crystal & symmetry & case & method & remark & result \\
\hline
intermetallic CaAl$_{4}$ (100) & I4/mmm & d$_{slab}$ = 6.4 Å & r2SCAN+D4 & - & calculated bandgap energy 0.00 eV \\
cadmium tin oxide (Cd$_{2}$SnO$_{4}$) & C2/m & - & DD-PBE0 & - & calculated widest DOS gap near the Fermi level E$_{F}$ 2.278 eV; calculated HOMO-LUMO energy gap ΔE$_{HL}$ 2.278 eV \\
intermetallic YbHgSn & P6$_{3}$mc & - & TM & 4f levels left out & calculated bandgap energy 0.00 eV \\
ordered AgAlS$_{0.5}$Se$_{1.5}$ & C2 & - & PBEsol & - & volume per atom 23.1 A^3/atom \\
intermetallic Mg$_{2}$Y$_{2}$Cu & C2/c & Cu$_\text{Y}^{×}$, 30-atom host supercell, chemical potentials taken from the elemental phases & r2SCAN+SOC & doubtful: it includes the strain energy of another functional's geometry & defect formation energy 1.12 eV \\
cesium cadmium chloride (Cs$_{3}$CdCl$_{5}$) & I4/mcm & V$_\text{Cl}^{×}$ (6-fold site), 36-atom host supercell, chemical potentials taken from the elemental phases & r2SCAN & - & defect formation energy 3.46 eV \\
intermetallic HfNi$_{4}$Au & F$\bar{4}$3m & V$_\text{Ni}^{×}$, 24-atom host supercell, chemical potentials taken from the elemental phases & PBEsol & - & defect formation energy 1.68 eV \\
intermetallic TiCoNiZn (110) & F$\bar{4}$3m & d$_{slab}$ = 6.1 Å & HSE06 & - & workfunction 4.50 eV \\